Task: estimate the LAK on r2SCAN+rVV10 geometries result for Cl-doped 2H-WSe2 (P63/mmc, 6.25% of Se sites substituted, 2.0×10²¹ cm⁻³) (ordered uncharged dopants in a bulk layered crystal, r2SCAN+rVV10-optimized lattice of the undoped material, spin-orbit effects ignored) (remark: the same calculation in HSE06 missed its lab check).
Answer: calculated Δ(E_C − E_V) on doping for the host-like band edges -0.003 eV

Q: What does r2SCAN+rVV10 give for HfSSe on SnS2 with the S plane at the interface (S-Hf-Se upward), sliding from AbC AcB to AbC BaC stacking (stacking sequence read from the bottom up, capital letters denote anions, lattice-matched by strain) (remark: not checked against measurements)?
A: The E_bind in the AbC BaC configuration is 16.29 meV/Å², the barrier height for sliding out of AbC BaC stacking is 19.92 meV per unit cell, the sliding barrier per area out of AbC BaC stacking is 1.707 meV/Å², the barrier height for sliding out of AbC AcB stacking is 8.82 meV per unit cell and the max. interlayer shear stress τ_max leaving AbC BaC stacking order is 370 MPa.